DFT results

crystal	symmetry	system	functional	remark	result
(001)-oriented wolframite-type gallium niobate surface	-	7.4 Å film	r²SCAN+D3(BJ)-ATM	-	electron affinity 3.96 eV
monoclinic Al$_2$Si$_2$O$_7$	P2$_1$/c	neutral antisite silicon on the aluminum sublattice, 44-atom cell	r²SCAN+D4	-	net spin moment of the cell 1 μB; largest spin moment on one atom 0.188 μB
fluorite-type PtSn$_2$	-	-	TM	-	density of states within about 0.4 eV of the Fermi level 0.376 states/eV per atom
trigonal lead zinc telluride (PbZnTe$_2$)	P3m1	-	DFT (r2SCAN)	-	mean electron effective mass 0.11 electron masses
monoclinic indium aluminum antimonide (InAl$_5$Sb$_6$)	Pm	tin incorporated on the antimony sublattice (site 3 of 6), 8.33% Sn	DFT (r2SCAN)	-	lattice constant a 7.643 Å; lattice constant b 4.406 Å; lattice constant c 10.85 Å; mean distance from the doped site to its 4 nearest neighbours 2.689 Å; change in volume per atom 0.110 %
Ta3Nb3In2	I4mm	-	DFT (r2SCAN)	-	density 11.62 g/cm³; mean distance to the nearest neighbour 2.870 Å; lattice constant a 4.850 Å; lattice constant c 12.77 Å; mean distance from Ta to its 9 nearest neighbours 2.889 Å; mean distance from Nb to its 9 nearest neighbours 2.912 Å
(001)-oriented tetragonal Co-Cu compound CoCu$_8$ surface	I4/mmm	5.3 Å film	DFT (r2SCAN)	-	surface energy 1.80 J/m²
NbIr2Rh	P4/mmm	neutral Rh-on-Ir antisite, 32-atom cell	mBEEF	-	density of states within about 0.4 eV of the Fermi level 0.435 states/eV per atom
rhombohedral Cd$_2$Hg$_2$STe$_3$	R3m	-	Stillinger-Weber (force field)	-	lowest optical phonon at the zone centre (negative if imaginary) 30.53 cm⁻¹
orthorhombic lanthanum niobium oxide (La$_3$NbO$_7$)	Pnma	strontium incorporated on the lanthanum sublattice (6-fold site), 1 in 12	RS-DDH	doubtful	net spin moment of the cell 1 μB
Hf3Zn3N	Fd-3m	-	vdW-DF-cx	-	density of states within about 0.4 eV of the Fermi level 0.589 states/eV per atom
(001)-oriented monoclinic La-Ni-Au compound La$_2$NiAu$_2$ surface	C2/m	10.5 Å film	DFT (PBEsol)	-	surface energy 0.94 J/m²
orthorhombic indium aluminum antimonide (In$_2$AlSb$_3$)	Pmmn	(100) surface plane, 12.5 Å film	DFT (PBEsol)	-	density of states within about 0.2 eV of the Fermi level 0.432 states/eV per atom
monoclinic barium hafnium sulfide (Ba$_2$HfS$_4$)	P2$_1$/m	neutral sulfur vacancy defect (site 3 of 3), 28-atom cell	PBEsol0	-	theoretical widest gap near the Fermi level 2.556 eV; theoretical gap between filled and empty levels 1.774 eV
orthorhombic lithium strontium arsenide (LiSrAs)	Pnma	-	mTASK	-	theoretical band gap 2.52 eV
InTaO4	Cmmm	(100) surface, 13.5 Å film	DFT (PBEsol)	-	surface energy 2.01 J/m²
trigonal hafnium zirconium titanium selenide (HfZr$_2$TiSe$_8$)	P3m1	chlorine incorporated on the selenium sublattice (site 7 of 8), 1 in 32	rVV10	-	density of states within about 0.4 eV of the Fermi level 0.318 states/eV per atom
monoclinic lanthanum yttrium sulfide (LaY$_3$S$_6$)	P2$_1$/m	-	hybrid DFT (HSE06)	-	shortest distance between two atoms 2.655 Å
tetragonal Ta-V-Al compound TaVAl$_6$	P4/mmm	-	DFT (r2SCAN)	-	density of states within about 0.4 eV of the Fermi level 0.193 states/eV per atom
Rb4Au2O	C2/m	(010) surface, 4.3 Å film	r²SCAN+D3(BJ)	-	ionization potential 2.29 eV
Cs3RbK2Bi2	P3m1	-	DFT (PBEsol)	-	density of states within about 0.4 eV of the Fermi level 0.764 states/eV per atom
cubic Mg-Ni-Ag compound Mg$_2$NiAg	Fm$\bar{3}$m	neutral nickel vacancy defect, 32-atom cell, from the pure elements	optB88-vdW	doubtful: it includes the strain energy of another functional's geometry	formation energy 0.43 eV
BaCa2Au2	Cmc21	-	DFT (PBEsol)	-	shear modulus (Hill average) 10.87 GPa; Young's modulus (Hill average) 29.62 GPa; Poisson's ratio (Hill average) 0.363; longitudinal speed of sound in a polycrystal 2.740 km/s; transverse speed of sound in a polycrystal 1.272 km/s; elastic Debye temperature 136.9 K
triclinic Be$_2$SnPbPAs$_3$	P1	-	DFT (r2SCAN)	-	energy of mixing from Be2Sn2PAs3 and Be2Pb2PAs3 in the C2 structure 1.450 meV/atom
In6TeS2Se3	P3m1	-	DFT (LDA)	-	theoretical gap between filled and empty levels 0.139 eV
tetragonal palladium nickel germanide (PdNiGe)	P4/nmm	gallium incorporated on the nickel sublattice, 12.5% Ga	rev-vdW-DF2	-	density of states within about 0.4 eV of the Fermi level 0.439 states/eV per atom
rhombohedral Rh-Pt-Cu compound RhPtCu$_2$	R3m	-	PET-OMAD-S (machine-learned potential)	-	formation energy -0.04 eV per atom
TlNbOF4	C2	Zr substituting for Nb, 1 in 4	hybrid DFT (HSE06)	doubtful: the moment doesn't fit the electron count, so bands are partly filled on this k-mesh	theoretical widest gap near the Fermi level 3.529 eV; theoretical gap between filled and empty levels 0.000 eV; net spin moment of the cell 0.746 μB; largest spin moment on one atom 0.005 μB
Pb3SSeTe	C2/m, no. 12	(100) slab, 6.5 Å thin film	HISS	-	theoretical band gap 0.38 eV
gadolinium(III) oxide	-	thin (11$\bar{2}$0)-oriented layer, about 7 Å thick, with Ga for the outermost Gd	HISS	-	ionization potential 8.06 eV
(010)-oriented orthorhombic Mg-Ag-In compound Mg$_2$Ag$_3$In surface	Cmmm	6.9 Å film	DFT (PBEsol)	-	density of states within about 0.2 eV of the Fermi level 0.354 states/eV per atom
triclinic Ir$_8$Te$_5$S$_7$	P1	-	DFT (LDA)	doubtful: it includes the strain energy of another functional's geometry	formation energy -0.16 eV per atom